| crystal | system | theory | remark | initial-state Zn 1s core-level shift (CLS) from the mean Zn binding energy in the defect-free film [eV] | initial-state Zn 1s core-level binding energy shift relative to the same atom in the defect-free structure [eV] |
|---|---|---|---|---|---|
| a-InZnO (In:Zn = 1:2) | Zn atom (with a share of the trapped electrons; neighbours O at 1.96, 2.01 and 2.04 Å; nearest metal In at 2.61 Å; 1.57 Å from the defect) at an O vacancy (charge 0; the missing O was bonded to 1 In and 3 Zn; nearest metals Zn at 1.6 Å, In at 1.6 Å, Zn at 2.2 Å, Zn at 2.8 Å and In at 3.3 Å) | r2SCAN | not checked against measurements; a learned potential made the glass; it may ionize in a larger cell; with the core hole its sign may differ | 0.69 | 0.55 |
| a-GaZnO (Ga:Zn = 1:5) | Zn atom (bonded to 4 O; 3.96 Å from the defect) (the lower in shift of 2 such) at an O vacancy (charge +2; the missing O was bonded to 1 Ga and 3 Zn; nearest metals Zn at 2.3 Å, Zn at 2.4 Å, Zn at 2.5 Å, Ga at 3.1 Å and Zn at 3.4 Å) | r2SCAN | not checked against measurements; a learned potential made the glass; includes a lasting rearrangement of the glass; without the cell's charged background, about 0.2 eV higher per unit of positive charge; with the core hole its sign may differ | -0.02 | 0.01 |
| a-GaZnO (Ga:Zn = 1:2) | Zn atom (bonded to 4 O; 3.97 Å from the defect) at an O vacancy with one H 3.9 Å away (charge -1; as H on metal; the missing O was bonded to 4 Zn; the metals nearest to the vacant site are Zn at 1.6 Å, Zn at 1.8 Å, Zn at 1.9 Å, Zn at 2.1 Å and Zn at 2.9 Å) | r2SCAN | not checked against measurements; a learned potential made the glass; it may ionize in a larger cell; metals trap two of the electrons, and in HSE06 such forms are almost never as stable as charge +1; without the cell's charged background, about 0.2 eV higher per unit of positive charge; with the core hole its sign may differ | -0.38 | 0.11 |
| amorphous In-Zn oxide (In:Zn = 1:5) | Zn atom (bonded to 3 O; to 4 O without the defect; 2.33 Å from the defect) at an O vacancy (charge 0; the missing O was bonded to 1 In and 3 Zn; nearest metals Zn at 1.6 Å, Zn at 2.1 Å, Zn at 2.3 Å, In at 2.6 Å and Zn at 3.3 Å) | r2SCAN | not checked against measurements; a learned potential made the glass; with the core hole its sign may differ | 0.84 | 0.66 |
| amorphous In-Ga-Zn oxide (In:Ga:Zn = 2:1:2) | Zn atom (bonded to 4 O; 2.56 Å from the defect) at interstitial H (charge +1; as a hydroxyl; nearest metals Zn at 2.5 Å, Zn at 2.6 Å, In at 2.8 Å, In at 2.8 Å and In at 3.2 Å) | r2SCAN | not checked against measurements; a learned potential made the glass; includes a lasting rearrangement of the glass; without the cell's charged background, about 0.2 eV higher per unit of positive charge; with the core hole its sign may differ | 0.16 | 0.31 |
| a-InZnO (In:Zn = 1:1) | Zn atom (bonded to 4 O; 2.70 Å from the defect) at an O vacancy with one H 2.2 Å away (charge -1; as H on metal; the missing O was bonded to 2 In and 1 Zn; the metals nearest to the vacant site are Zn at 1.7 Å, In at 1.7 Å, In at 1.9 Å, Zn at 3.1 Å and Zn at 3.5 Å) | r2SCAN | not checked against measurements; a learned potential made the glass; it may ionize in a larger cell; metals trap two of the electrons, and in HSE06 such forms are almost never as stable as charge +1; without the cell's charged background, about 0.2 eV higher per unit of positive charge; with the core hole its sign may differ | -0.08 | 0.08 |
| a-InGaZnO4 obtained at a quenching rate of 3 K ps⁻¹ | Zn atom (bonded to 4 O; 3.76 Å from the defect) at an O vacancy holding one H (charge -1; as H on metal; the missing O was bonded to 3 Ga; nearest metals Ga at 1.7 Å, Ga at 2.0 Å, Ga at 2.2 Å, Ga at 3.0 Å and Zn at 3.3 Å) | r2SCAN | not checked against measurements; a learned potential made the glass; metals trap two of the electrons, and in HSE06 such forms are almost never as stable as charge +1; without the cell's charged background, about 0.2 eV higher per unit of positive charge; with the core hole its sign may differ | -0.18 | 0.00 |
| amorphous In-Ga-Zn oxide (In:Ga:Zn = 2:1:1) | Zn atom (bonded to 6 O; 3.24 Å from the defect) at an O vacancy holding one H (charge +1; as H on metal; the missing O was bonded to 1 In and 2 Ga; nearest metals Ga at 1.7 Å, Ga at 2.2 Å, In at 2.3 Å, In at 3.0 Å and Zn at 3.4 Å) | r2SCAN | not checked against measurements; a learned potential made the glass; without the cell's charged background, about 0.2 eV higher per unit of positive charge; with the core hole its sign may differ | -0.37 | 0.02 |
| amorphous multicomponent oxide with In, Ga and Zn cations in a mole ratio of 1:1:2 | Zn atom (bonded to 4 O and 1 H; to 4 O without the defect; 1.75 Å from the defect) at an O vacancy holding one H (charge -1; as H on metal; the missing O was bonded to 1 Ga and 2 Zn; nearest metals Zn at 1.6 Å, Ga at 1.7 Å, Zn at 2.1 Å, Zn at 3.2 Å and Ga at 3.3 Å) | r2SCAN | not checked against measurements; a learned potential made the glass; it may ionize in a larger cell; metals trap two of the electrons, and in HSE06 such forms are almost never as stable as charge +1; without the cell's charged background, about 0.2 eV higher per unit of positive charge; with the core hole its sign may differ | -0.13 | -0.09 |
| amorphous multicomponent oxide with In, Ga and Zn cations in a mole ratio of 2:3:1 | Zn atom (neighbours O at 1.96, 2.03, 2.03 and 2.09 Å; nearest metal Zn at 2.71 Å; 3.99 Å from the defect) at an O vacancy (charge +2; the missing O was bonded to 1 In and 2 Ga; nearest metals In at 2.0 Å, Ga at 2.3 Å, Ga at 2.5 Å, Ga at 3.5 Å and Ga at 3.7 Å) | r2SCAN | not checked against measurements; a learned potential made the glass; includes a lasting rearrangement of the glass; without the cell's charged background, about 0.2 eV higher per unit of positive charge; with the core hole its sign may differ | 0.85 | 0.43 |
| amorphous multicomponent oxide with In, Ga and Zn cations in a mole ratio of 1:3:2 | Zn atom (with a share of the trapped electrons; neighbours O at 1.94, 1.99 and 2.08 Å; nearest metal Zn at 2.43 Å; 4.3 Å from the defect) at an O vacancy holding one H (charge -1; as H on metal; the missing O was bonded to 2 Ga and 2 Zn; nearest metals Ga at 1.8 Å, Zn at 2.2 Å, Ga at 2.4 Å, Zn at 3.3 Å and Ga at 3.6 Å) | r2SCAN | not checked against measurements; a learned potential made the glass; metals trap two of the electrons, and in HSE06 such forms are almost never as stable as charge +1; without the cell's charged background, about 0.2 eV higher per unit of positive charge; with the core hole its sign may differ | 0.41 | 0.37 |
| amorphous multicomponent oxide with In, Ga and Zn cations in a mole ratio of 1:3:6 | Zn atom (bonded to 4 O; 3.29 Å from the defect) at an O vacancy (charge +2; the missing O was bonded to 2 Ga and 1 Zn; nearest metals Ga at 1.6 Å, Ga at 2.0 Å, Zn at 2.4 Å, Ga at 3.3 Å and Zn at 3.3 Å) | r2SCAN | not checked against measurements; a learned potential made the glass; includes a lasting rearrangement of the glass; without the cell's charged background, about 0.2 eV higher per unit of positive charge; with the core hole its sign may differ | 0.17 | 0.00 |
| amorphous Ga-Zn oxide (Ga:Zn = 5:1) | Zn atom (bonded to 4 O; 3.66 Å from the defect) at an O vacancy holding two H (charge 0; as two H on metals; the missing O was bonded to 2 Ga and 1 Zn; nearest metals Ga at 1.7 Å, Ga at 1.9 Å, Zn at 2.0 Å, Ga at 3.0 Å and Ga at 3.2 Å) | r2SCAN | not checked against measurements; a learned potential made the glass; with the core hole its sign may differ | -0.05 | -0.39 |
| a-InZnO (In:Zn = 5:1) | Zn atom (bonded to 4 O; 2.74 Å from the defect) at an O vacancy holding two H (charge +2; as one H on metal and a hydroxyl; the missing O was bonded to 2 In and 1 Zn; nearest metals Zn at 1.9 Å, In at 2.3 Å, In at 2.5 Å, Zn at 2.7 Å and In at 3.4 Å) | r2SCAN | not checked against measurements; a learned potential made the glass; without the cell's charged background, about 0.2 eV higher per unit of positive charge; with the core hole its sign may differ | -0.18 | -0.07 |
| amorphous In-Zn oxide (In:Zn = 1:3) | Zn atom (bonded to 3 O; to 4 O without the defect; 2.96 Å from the defect) at interstitial H (charge -1; as H on metal; nearest metals Zn at 1.6 Å, Zn at 1.9 Å, In at 2.2 Å, Zn at 3.0 Å and Zn at 3.1 Å) | r2SCAN | not checked against measurements; a learned potential made the glass; usually not the lowest form at this charge; without the cell's charged background, about 0.2 eV higher per unit of positive charge; with the core hole its sign may differ | 1.04 | 0.30 |
| amorphous multicomponent oxide with In, Ga and Zn cations in a mole ratio of 5:1:6 | Zn atom (bonded to 4 O and 1 H; to 4 O without the defect; 2.07 Å from the defect) at an O vacancy holding one H (charge -1; as H on metal; the missing O was bonded to 4 Zn; nearest metals Zn at 1.8 Å, Zn at 1.9 Å, Zn at 2.1 Å, Zn at 2.1 Å and Ga at 3.5 Å) | r2SCAN | not checked against measurements; a learned potential made the glass; it may ionize in a larger cell; metals trap two of the electrons, and in HSE06 such forms are almost never as stable as charge +1; without the cell's charged background, about 0.2 eV higher per unit of positive charge; with the core hole its sign may differ | 0.51 | 0.08 |
| amorphous multicomponent oxide with In, Ga and Zn cations in a mole ratio of 4:1:1 | Zn atom (neighbours O at 1.87, 2.00, 2.04 and 2.15 Å; nearest metal In at 3.11 Å; 2.43 Å from the defect) at interstitial H (charge +1; as a hydroxyl; nearest metals Zn at 2.4 Å, Zn at 2.5 Å, In at 2.6 Å, Ga at 2.6 Å and Ga at 2.8 Å) | r2SCAN | not checked against measurements; a learned potential made the glass; without the cell's charged background, about 0.2 eV higher per unit of positive charge; with the core hole its sign may differ | 0.30 | 0.50 |
| amorphous multicomponent oxide with In, Ga and Zn cations in a mole ratio of 3:2:1 | Zn atom (neighbours O at 1.98, 1.99, 2.01 and 2.01 Å; nearest metal Ga at 3.29 Å; 2.78 Å from the defect) at interstitial H (charge +1; as a hydroxyl; nearest metals Ga at 2.5 Å, In at 2.7 Å, Zn at 2.8 Å, Ga at 3.1 Å and In at 3.1 Å) | r2SCAN | not checked against measurements; a learned potential made the glass; includes a lasting rearrangement of the glass; without the cell's charged background, about 0.2 eV higher per unit of positive charge; with the core hole its sign may differ | 0.17 | 0.56 |
| a-GaZnO (Ga:Zn = 1:1) | Zn atom (bonded to 4 O and 1 H; to 4 O without the defect; 1.79 Å from the defect) at interstitial H (charge -1; as H on metal; nearest metals Zn at 1.7 Å, Zn at 1.8 Å, Zn at 2.3 Å, Zn at 2.4 Å and Zn at 2.7 Å) | r2SCAN | not checked against measurements; a learned potential made the glass; usually not the lowest form at this charge; includes a lasting rearrangement of the glass; without the cell's charged background, about 0.2 eV higher per unit of positive charge; with the core hole its sign may differ | -0.12 | -0.22 |
| amorphous Ga-Zn oxide (Ga:Zn = 2:1) | Zn atom (neighbours O at 1.97, 2.00 and 2.02 Å; H at 1.69 Å; nearest metal Zn at 2.91 Å; 1.69 Å from the defect) at an O vacancy holding one H (charge -1; as H on metal; the missing O was bonded to 2 Ga and 2 Zn; nearest metals Ga at 1.8 Å, Zn at 2.1 Å, Zn at 2.1 Å, Ga at 2.4 Å and Ga at 3.3 Å) | r2SCAN | not checked against measurements; a learned potential made the glass; metals trap two of the electrons; includes a lasting rearrangement of the glass; without the cell's charged background, about 0.2 eV higher per unit of positive charge; with the core hole its sign may differ | 0.79 | 0.42 |
| amorphous multicomponent oxide with In, Ga and Zn cations in a mole ratio of 3:1:2 | Zn atom (bonded to 4 O; 2.64 Å from the defect) at interstitial H (charge -1; as a hydroxyl; nearest metals Zn at 2.6 Å, In at 2.8 Å, Ga at 2.8 Å, In at 2.8 Å and Zn at 2.9 Å) | r2SCAN | not checked against measurements; a learned potential made the glass; it may ionize in a larger cell; metals trap two of the electrons, and in HSE06 such forms are almost never as stable as charge +1; without the cell's charged background, about 0.2 eV higher per unit of positive charge; with the core hole its sign may differ | 0.37 | 0.02 |
| amorphous multicomponent oxide with In, Ga and Zn cations in a mole ratio of 5:1:3 | Zn atom (bonded to 4 O; 3.77 Å from the defect) at interstitial H (charge -1; as H on metal; nearest metals In at 2.0 Å, In at 2.0 Å, Zn at 2.6 Å, Zn at 3.0 Å and Ga at 3.2 Å) | r2SCAN | not checked against measurements; a learned potential made the glass; usually not the lowest form at this charge; without the cell's charged background, about 0.2 eV higher per unit of positive charge; with the core hole its sign may differ | -0.08 | -0.01 |
| amorphous multicomponent oxide with In, Ga and Zn cations in a mole ratio of 1:1:4 | Zn atom (bonded to 4 O; 3.36 Å from the defect) at an O vacancy (charge 0; the missing O was bonded to 1 Ga and 2 Zn; nearest metals Ga at 1.5 Å, Zn at 1.7 Å, Zn at 2.2 Å, Zn at 3.1 Å and Zn at 3.2 Å) | r2SCAN | not checked against measurements; a learned potential made the glass; with the core hole its sign may differ | -0.03 | -0.01 |
| amorphous In-Zn oxide (In:Zn = 2:1) | Zn atom (bonded to 3 O and 1 H; to 4 O without the defect; 1.72 Å from the defect) at an O vacancy holding one H (charge +1; as H on metal; the missing O was bonded to 2 In and 2 Zn; nearest metals Zn at 1.8 Å, Zn at 2.0 Å, In at 2.1 Å, In at 3.0 Å and In at 3.7 Å) | r2SCAN | not checked against measurements; a learned potential made the glass; includes a lasting rearrangement of the glass; without the cell's charged background, about 0.2 eV higher per unit of positive charge; with the core hole its sign may differ | 0.81 | 0.79 |